Computed values

| crystal | space group | system | functional | adsorption energy of CO by HSE06+D4 [eV] |
|---|---|---|---|---|
| BiZr2NbO8 | P-1 | (001) surface plane, slab: large | the study of adsorption in HSE06+D4 (starting from r²SCAN+rVV10's structures) | -0.32 |
| 2H-ZnSe | - | (11-20) surface plane | the study of adsorption in HSE06+D4 (starting from r²SCAN's structures) | -0.36 |
| double perovskite Ba2CaMoO6 | - | (100) surface plane | the study of adsorption in HSE06+D4 (starting from r²SCAN's structures) | -0.44 |
| Li3GdBr6 | C2 | (100) surface plane | the study of adsorption in HSE06+D4 (starting from r²SCAN+rVV10's structures) | -0.337 |
| Bi3GaS6 | Cmc21 | (130) surface | the study of adsorption in HSE06+D4 (starting from r²SCAN+rVV10's structures) | -0.31 |
| Hf4C3 | C2/c | (24-1) surface plane | the study of adsorption in HSE06+D4 (starting from r²SCAN's structures) | -4.053 |
| TbCrTeO6 | P-31c | (10-12) surface | the study of adsorption in HSE06+D4 (starting from r²SCAN's structures) | -0.75 |
| calcium ferrite-type SrIn2O4 | - | (001) surface plane | the study of adsorption in HSE06+D4 (starting from r²SCAN's structures) | -0.59 |
| ScNbNi2Sn2 | I-42d | (100) surface, slab: large | the study of adsorption in HSE06+D4 (starting from r²SCAN+rVV10's structures) | -2.33 |
| AuSn5Se4 | I4/m | (001) surface plane, slab: large | the study of adsorption in HSE06+D4 (starting from r²SCAN+rVV10's structures) | -0.16 |